Calculated properties

bare Pt(111), ordered monolayer of the alkyne C14H26 (R-C≡CH → RCC* + ½ H2, R = dodecyl), 3.75 molecules per nm², 1 per cell
functional: rev-vdW-DF2
remark: this kind of calculation missed its lab check; such tilts were far too large
θ_tilt of the chains (vs surface normal): 48 deg

Cu in Fm-3m, cubic, brittle cleavage along a (100) sheet of Ga solutes occupying Cu lattice sites, 3.92 Ga per nm² or 1 per 4 primitive cells of the plane, neutral cell, cut between atomic planes 1.79 Å apart, with Ga in the crystal before cleaving
functional: DFT-r2SCAN
remark: estimated from the stress that remains
length increase ΔL perpendicular to the sheet: 0.09 Å

hydroxylated α-cristobalite SiO2(101) (single silanols, 4.9 OH/nm²), reaction B-O-H* + ZnEt2 → B-O-ZnEt* + C2H6 (next cycle's ligand exchange; following O-H* + BCl3 → O-BCl2* + HCl and then O-BCl2* + H2O → O-BCl(OH)* + HCl and then O-BCl(OH)* + H2O → O-B(OH)2* + HCl; the grafted B is bonded to one O of the surface), 1.63 nm² cell
functional: transition-state theory on RPBE//r2SCAN+rVV10
remark: r2SCAN+rVV10 missed its lab check on barriers
log10(r/s⁻¹) per free site from the gas at 1 Torr and 100 °C: -14.4
log10(r/s⁻¹) per free site from the gas at 1 Torr and 200 °C: -11.4
log10(r/s⁻¹) per free site from the gas at 1 Torr and 300 °C: -9.4
log10(r/s⁻¹) per free site from the gas at 1 Torr and 400 °C: -7.9

dissociation of adsorbed cyclo[CCCHCH(O)CHCH] into cyclo[CCCHCCH(O)CH]* and H* on Ir(100)
functional: harmonic transition-state theory on optB88-vdW//rev-vdW-DF2
remark: the same calculation in rev-vdW-DF2 missed its lab check on barriers
log10 kf(200 °C) in s⁻¹: -0.9
log10 kf(300 °C) in s⁻¹: 1.6
log10 kf(400 °C) in s⁻¹: 3.4
log10 kb (s⁻¹ per site, unit coverages) at 300 °C: 9.1

amorphous In-Zn-O with In:Zn = 1:2, nearest metal to an H on metal at interstitial H (charge -1)
functional: LAK on r2SCAN geometries
remark: such values missed their lab check; a learned potential made the glass; some sites may ionize in a larger cell; some sites aren't minima in HSE06; some sites include a lasting rearrangement of the glass; most sites probably have a lower form
average magnitude of C_Q(⁶⁷Zn) over 24 such Zn sites: 19.2 MHz
min abs(C_Q) of ⁶⁷Zn over 24 sites where the atom is Zn: 8.5 MHz
maximum magnitude of the ⁶⁷Zn quadrupolar coupling constant C_Q over 24 sites where that atom is Zn: 33.2 MHz
⁶⁷Zn NQCC (C_Q) magnitude scatter (1σ, N = 24 Zn sites): 6.9 MHz
mean magnitude of the nuclear quadrupole coupling constant C_Q of ⁶⁷Zn over the 15 sites bonded to 3 O and 1 H: 20.9 MHz
mean magnitude of the nuclear quadrupole coupling constant C_Q of ⁶⁷Zn over the 9 sites bonded to 4 O and 1 H: 16.4 MHz

clean (0001) surface of β-Si3N4, F atom (in C4F5; bonded to C; F-C 1.36 Å) of reacted octafluorocyclobutane (split into C4F5 (on N and Si) and 3 × F (on Si)), coverage 0.67 per nm²
functional: r2SCAN on r2SCAN+rVV10 geometries
remark: the surface is metastable, as it has a lower form; other products may be lower
Q_Bader of F (ground state): -0.66 e
Bader charge of F with the core hole (hole charge included): 0.03 e
ΔN_Bader of the adsorbate (core-hole state minus ground state, overestimates charge transfer): 0.29

SiH2Cl2-adsorbed slab of hydroxylated tetragonal SrTiO3(001), SrO-ended, with 3.3/nm² OH bridging pairs of Sr and 3.3/nm² lattice OH, coverage 0.83 per nm², intact
functional: ωB97M-V//r2SCAN+rVV10
remark: not checked against measurements; partly dissociated, with a bond stretched by over 18%; the real surface's reconstruction is left out; the surface is metastable, as it has a lower form; at best metastable, as a reacted form is lower in r2SCAN+rVV10; a bond of the surface opens
E_ads (negative for stable adsorption): -2.65 eV

(2×2)-O/Ru(0001) (0.25 ML, hcp hollow), surface Ru atom (bonded to 9 Ru, and to Cl of the adsorbate; 1.2 Å below the adsorbate-free surface's top heavy atom; one of 2 alike) beside intact adsorbed WCl5, coverage 0.99 per nm²
functional: r2SCAN on r2SCAN+rVV10 geometries
Q_Bader of Ru (ground state): 0.11 e
Bader charge of Ru with the core hole (hole charge included): -0.19 e

Ti2AlC in P63/mmc, hexagonal, vacancy-assisted Ge migration, on Al's site, paired with a vacancy of Al
functional: optB86b-vdW on r2SCAN geometries
remark: not checked against measurements; activation energies built on it missed their lab check
in-plane migration barrier, (001) plane: 0.85 eV
highest transition-state energy among the impurity hops, referenced to the ground-state impurity–vacancy complex: 0.68 eV

a 6-atom Sn cluster on monolayer 1T-HfS2, unreacted with the surface
functional: HSE06+D3(BJ)//r2SCAN+rVV10
remark: the same calculation in r2SCAN+rVV10 missed its lab check; the program warned about an electronic state
energy of the heaped or upright form relative to the flat-lying form: -0.39 eV

the reaction TiBr4* + SiH3* → TiBr3* + SiH3Br* on Si/Ti-terminated C54-TiSi2(131) (axes a < b < c)
functional: harmonic transition-state theory on RPBE//rev-vdW-DF2
remark: a lower path, on which other bonds change too, may exist
log10 of the forward rate constant in s⁻¹ at 200 °C, per site at unit coverages: 2.5
log10 of the forward rate constant in s⁻¹ at 300 °C, per site at unit coverages: 4.3
log10 of the forward rate constant in s⁻¹ at 400 °C, per site at unit coverages: 5.6
log10 kb (s⁻¹ per site, unit coverages) at 300 °C: 2.8

fluorinated w-ZnO(10-10) (11.9 F/nm²), ligand transfer F* + SiI4 → I* + SiFI3, which hands I to a top Zn atom (originally bonded to 4 F and 1 O), 1.34 nm² cell
functional: RPBE//r2SCAN+rVV10
remark: not checked against measurements; the surface is metastable, as it has a lower form
adsorption energy before reaction (negative if bound): 0.58 eV
ΔEr from isolated reactants to desorbed products: -1.08 eV
reaction energy with products still adsorbed, relative to the separated reactants: -0.54 eV
energy to desorb the gaseous product: -0.54 eV